Simulation summary

When a neutral yttrium-on-scandium antisite defect (site 2 of 2) in YSc7N8 in Fm-3m (relative to the pure elements, supercell of 32 atoms) is calculated with DFT-HSE06, the defect formation enthalpy ΔHf is 1.39 eV.

We ran r²SCAN+rVV10 on the neutral tantalum self-interstitial in ordered HfTaSe3.5Te0.5 in Pm (relative to the pure elements, supercell of 24 atoms) (remark: doubtful: it includes the strain energy of another functional's geometry) and found that its defect formation enthalpy ΔHf is 0.16 eV.

We ran DFT-r2SCAN on a neutral Ge-on-Rh antisite (site 1 of 3) in La2Rh4Ge3Si in P-4m2 (40-atom cell, from the pure elements) and found that its defect formation enthalpy ΔHf is 1.68 eV.

We ran BEEF-vdW on a neutral interstitial lithium atom in RuTlTeO6 in P312 (relative to the pure elements, supercell of 27 atoms) (remark: doubtful: it includes the strain energy of another functional's geometry) and found that its defect formation enthalpy ΔHf is -2.57 eV.

We ran SevenNet-0 (machine-learned potential) on a neutral silver-on-tellurium antisite defect (next to 4 Ni) in AgNi5Te8 in I-4m2 (relative to the pure elements, supercell of 28 atoms) and found that its defect formation enthalpy ΔHf is 1.31 eV.

We ran r²SCAN+D3(BJ) on a neutral hafnium-site vacancy (site 3 of 3) in ordered Hf0.6Ti0.4S0.4Se1.6 in P3m1 (relative to the pure elements, supercell of 45 atoms) and found that its defect formation enthalpy ΔHf is 8.03 eV.

When a neutral silicon-site vacancy (site 3 of 3) in Ca2Ni3AlSi4 in P-4m2 (relative to the pure elements, supercell of 30 atoms) is calculated with PET-OMat-S (machine-learned potential), the defect formation enthalpy ΔHf is 1.71 eV.

When a neutral magnesium-site vacancy in MgScPd6 in P4/mmm (relative to the pure elements, supercell of 32 atoms) is calculated with DFT-r2SCAN, the defect formation enthalpy ΔHf is 3.15 eV.

We ran DFT-HSE06 on a neutral Mg vacancy (next to 2 La, 8 Mg and 2 Zn) in Mg4LaZn in Pmma (24-atom cell, from the pure elements) (remark: doubtful: it includes the strain energy of another functional's geometry) and found that its defect formation enthalpy ΔHf is 1.27 eV.

When a neutral La-on-Ba antisite in Ba2LaFe3O9 in P-3m1 (45-atom cell, from the pure elements) is calculated with DFT-PBEsol, the defect formation enthalpy ΔHf is -2.52 eV.

When a neutral aluminum-on-gallium antisite defect (site 2 of 6) in Ga6AlN3P4 in R3m (relative to the pure elements, supercell of 42 atoms) is calculated with DFT-HSE06, the defect formation enthalpy ΔHf is -0.41 eV.

We ran AM05 on a neutral interstitial nitrogen atom in ordered Zr0.5Ti1.5VSi3 in Pm (relative to the pure elements, supercell of 24 atoms) (remark: doubtful: it includes the strain energy of another functional's geometry) and found that its defect formation enthalpy ΔHf is -1.18 eV.

When a neutral interstitial hydrogen atom in TlSe-type KInS2 (relative to the pure elements, supercell of 32 atoms) is calculated with DFT (LDA) (remark: doubtful: it includes the strain energy of another functional's geometry), the defect formation enthalpy ΔHf is 1.56 eV.

We ran r²SCAN+SOC on a neutral interstitial hydrogen atom in Cd4Hg2Se5Te in P3m1 (relative to the pure elements, supercell of 48 atoms) (remark: doubtful: it includes the strain energy of another functional's geometry) and found that its defect formation enthalpy ΔHf is 1.44 eV.

When a neutral Hf-on-Pt antisite in Hf2Pt2AlSb in Fdd2 (24-atom cell, from the pure elements) is calculated with AM05 (remark: doubtful: it includes the strain energy of another functional's geometry), the defect formation enthalpy ΔHf is 6.46 eV.

When a neutral hafnium-on-zirconium antisite defect in ordered YHf0.5Zr0.5N2 in P2/m (relative to the pure elements, supercell of 64 atoms) is calculated with SevenNet-l3i5 (machine-learned potential), the defect formation enthalpy ΔHf is -0.24 eV.

We ran r²SCAN+rVV10 on a neutral calcium-site vacancy in CaNi5 in P6/mmm (36-atom supercell, Ni-rich conditions) (remark: doubtful: it includes the strain energy of another functional's geometry) and found that its defect formation enthalpy ΔHf is 3.13 eV.

We ran DFT-HSE06 on a neutral V vacancy in Ti3VC2N2 in P4/mmm (32-atom cell, from the pure elements) (remark: doubtful: it includes the strain energy of another functional's geometry) and found that its defect formation enthalpy ΔHf is 4.71 eV.

When a neutral calcium-site vacancy in CaPdNiAl5 in Imm2 (relative to the pure elements, supercell of 32 atoms) is calculated with r²SCAN+rVV10 (remark: doubtful: it includes the strain energy of another functional's geometry), the defect formation enthalpy ΔHf is 3.78 eV.

We ran OFR2 on a neutral zirconium-on-titanium antisite defect (site 5 of 5) in ordered Zr0.25Ti0.75Si0.875Ge0.125 in Cm (relative to the pure elements, supercell of 32 atoms) (remark: doubtful: it includes the strain energy of another functional's geometry) and found that its defect formation enthalpy ΔHf is -0.42 eV.

We ran DFT-HSE06 on a neutral Ru vacancy (site 2 of 3) in Ta2Ru5Al3 in P-1 (30-atom cell, from the pure elements) (remark: doubtful: it includes the strain energy of another functional's geometry) and found that its defect formation enthalpy ΔHf is 3.45 eV.

When a neutral magnesium-site vacancy in MgVSiO5 in Cc (relative to the pure elements, supercell of 32 atoms) is calculated with DFT-r2SCAN, the defect formation enthalpy ΔHf is 5.18 eV.

We ran DFT-HSE06 on the neutral zinc self-interstitial in Cr4ZnGaS8 in I-4m2 (relative to the pure elements, supercell of 28 atoms) (remark: doubtful: it includes the strain energy of another functional's geometry) and found that its defect formation enthalpy ΔHf is 1.67 eV.

We ran rSCAN on a neutral palladium-on-tantalum antisite defect in Ta2Pd9Au in P4/mmm (relative to the pure elements, supercell of 24 atoms) (remark: doubtful: it includes the strain energy of another functional's geometry) and found that its defect formation enthalpy ΔHf is 2.00 eV.